First-principles data

Crystal  Symmetry  Case  Theory  Remark  Result
NiPtF₂  R-3m  (0001) plane strained biaxially by +3.6%, remaining dimensions unchanged  r²SCAN+rVV10  -  density of states within about 0.2 eV of the Fermi energy 0.687 states/eV per atom; mean Fermi velocity ⟨vF⟩ 2.820 10⁵ m/s; spin polarisation near the Fermi level 1.83 %; largest local spin magnetic moment μ_spin 1.715 μB; E_strain 23.82 meV atom⁻¹; average in-plane normal stress (+ tensile, − compressive) 7.241 GPa
hcp Al  P63/mmc  +3.6% shear strain between [0001] and [11-20]  DFT (r2SCAN)  -  density of states within about 0.2 eV of the Fermi energy 0.387 states/eV per atom; mean Fermi velocity ⟨vF⟩ 14.90 10⁵ m/s
Ti₃GeSi₅  I4mm  -  MVS  -  density of states within about 0.2 eV of the Fermi energy 0.709 states/eV per atom
AgNa₂TlO₂  I4/mmm  -  DFT (LDA)  -  density of states within about 0.2 eV of the Fermi energy 0.052 states/eV per atom; Voigt–Reuss–Hill shear modulus 22.68 GPa; Young's modulus (Voigt–Reuss–Hill average) 60.25 GPa; elastic stiffness coefficient c11 107.1 GPa; elastic stiffness coefficient c12 20.89 GPa; elastic stiffness coefficient c13 41.81 GPa
GeTe₃  P4/mmm  -  r²SCAN+SOC  doubtful  density of states within about 0.2 eV of the Fermi energy 0.396 states/eV per atom
ZrTa2Se4Te2  P3m1  -  r²SCAN-L  -  density of states within about 0.2 eV of the Fermi energy 0.587 states/eV per atom
AlTi₄GeC₂  P-6m2  -  SCAN  -  density of states within about 0.2 eV of the Fermi energy 0.371 states/eV per atom
ordered Ba₀.₅Ca₀.₅Ta₀.₅Nb₀.₅O₃  F-43m  constrained to the BaSrTaNbO₆ lattice  DFT (LDA)  -  density of states within about 0.2 eV of the Fermi energy 0.247 states/eV per atom